A W(Hf)-C(O) pair in ordered Hf₀.₅Zr₀.₅O₂ (space group Pc) (polar orthorhombic phase, alternating Hf and Zr (001) planes, 0 charge state, 3-fold coordinated O site, C1 symmetry) was studied in RPBE at r2SCAN's lattice, where its d(C–W) at the defect equals 1.794 Å.